the (21$\bar{3}$1) Ni$_{2}$Ga surface (P6$_{3}$/mmc) (spin-unpolarized) was studied in r²SCAN, where its specific surface energy equals 1.98 J m⁻². Within r²SCAN, antifluorite Na$_{2}$O is found to have a shear modulus G of 34.8 GPa and an elastic modulus of 85.5 GPa. The (102) surface of LiAgAl2Se4 (I-4) was studied in r²SCAN, where its specific surface energy equals 0.53 J m⁻². BaSr$_{2}$O$_{3}$ (P$\bar{3}$m1) was studied in r²SCAN, where its net magnetization equals 0.00 μB per atom. Zr$_{2}$V$_{2}$C$_{3}$ (C2/m) (temperature: 300) was studied in Boltzmann equation in PET-MAD, on a structure that the potential relaxed and DFT didn't (remark: without scattering by electrons; metallic, and in good metals electrons carry most of the heat; the lattice part leaves out scattering by electrons, so may be too high), where its κ$_{L}$ along b at 300 K (BTE, MLIP) equals 36.52 W/mK and its c-axis lattice thermal conductivity at 300 K from the Boltzmann transport equation with a machine-learned potential equals 21.22 W/mK. the (10$\bar{1}$2) Mn$_{5}$Ge$_{3}$ surface (P6$_{3}$/mcm) was studied in r²SCAN, where its specific surface energy equals 1.15 J m⁻². The (20-21) surface of wurtzite MgTe (P63mc) was studied in r²SCAN (remark: may be polar), where its specific surface energy equals 0.49 J m⁻². Within r²SCAN, Mg$_{3}$ZnS$_{4}$ (Pmn2$_{1}$) is found to have a density of 2.53 g/cm3, a formation energy with respect to competing phases of 26 meV per atom and a cohesive energy (E$_{coh}$) of 3.78 eV atom⁻¹. hexagonal ErInO$_{3}$ was studied in HSE06 (remark: 4f levels left out), where its computed bandgap energy equals 3.51 eV. Within r²SCAN+rVV10, double perovskite Ba$_{2}$InNbO$_{6}$ is found to have a shear modulus G of 90 GPa and an elastic modulus of 228 GPa. Within r²SCAN, ZrTiC (Imma) is found to have a net magnetization of 0.00 μB per atom. Magnéli phase V$_{5}$O$_{9}$ was studied in r²SCAN+U, where its bulk elastic modulus equals 194 GPa. Measurements on MnTe (P63/mmc) find an optical gap of 1.35 eV (hexagonal, 80 K, optical absorption). Within r²SCAN, alpha-MnTe (P6$_{3}$/mmc) is found to have a computed bandgap energy of 0.83 eV. Within r²SCAN, the (100) PtSbS surface (P2$_{1}$3) is found to have a VBM depth below vacuum of 5.02 eV. Within r²SCAN+U+rVV10, Cs3CoBr5 (Pnma) is found to have a density of 4.14 g/cm3 and a formation energy with respect to competing phases of 0 meV per atom. Within r²SCAN, Fe3Rh4Ge (P4/mmm) is found to have a bulk elastic modulus of 219 GPa. the (110) Fe$_{2}$TiSi surface (Fm$\bar{3}$m) (spin-unpolarized) was studied in r²SCAN, where its specific surface energy equals 3.03 J m⁻². ScHBr$_{2}$ (Immm) was studied in r²SCAN, where its computed bandgap energy equals 2.49 eV. Within r²SCAN, BaBe$_{3}$O$_{4}$ (P$\bar{6}$2c) is found to have a density of 4.39 g/cm3, a formation energy with respect to competing phases of 9 meV per atom and a cohesive energy (E$_{coh}$) of 6.04 eV atom⁻¹. Within r²SCAN+U, Li$_{2}$CrO$_{3}$ (C2/c) is found to have a site magnetic moment (max.) of 1.57 μB, a spontaneous magnetization of 0.00 T and an energy of the lowest non-ferromagnetic order relative to the ferromagnetic state of -2 meV per magnetic atom. Within r²SCAN+U, Cu$_{6}$FeO$_{8}$ (Fm$\bar{3}$m) (remark: not an altermagnet) is found to have a current spin polarization along the optimal direction of 0.00 %, a maximum altermagnetic spin splitting of 0.00 eV and an average altermagnetic spin splitting of 0.000 eV. La$_{12}$Ni$_{5}$Bi (Immm) was studied in r²SCAN, where its E$_{f}$ equals -0.32 eV atom⁻¹. Within HSE06, Ca$_{2}$BiInO$_{6}$ (R3) is found to have a computed bandgap energy of 2.51 eV. Within r²SCAN, Ca10Si3O12(SO4)3F2 (Pm) is found to have a computed bandgap energy of 5.45 eV. The (0001) surface of KSbO3 (R-3) was studied in r²SCAN, where its VBM depth below vacuum equals 4.15 eV. Within r²SCAN, Li$_{4}$AgF$_{5}$ (R$\bar{3}$m) is found to have a bulk elastic modulus of 78 GPa. Within diffusion Monte Carlo on cohesion (with LDA's fixed nodes), Suzuki-type Li6MgBr8 (Fm-3m) is found to have a diffusion Monte Carlo cohesive energy of 3.28 eV atom⁻¹. 1T-ZrSe$_{2}$ was studied in r²SCAN, where its bulk elastic modulus equals 25 GPa. Rb3BS3 (P21/c) was studied in r²SCAN+rVV10, where its density equals 2.97 g/cm3, its formation energy with respect to competing phases equals -126 meV per atom and its cohesive energy (E$_{coh}$) equals 3.81 eV atom⁻¹. Li4P2O7 (P-1) was studied in r²SCAN, where its E$_{f}$ equals -2.54 eV atom⁻¹. TaMo$_{2}$O$_{6}$ (P4$_{2}$/mnm) was studied in r²SCAN, where its site magnetic moment (max.) equals 1.00 μB, its spontaneous magnetization equals 0.00 T and its energy of the lowest non-ferromagnetic order relative to the ferromagnetic state equals -71 meV per magnetic atom. Within MS2, Sr$_{3}$Au$_{8}$ (Immm) is found to have an average volume per atom of 23.7 Å3/atom.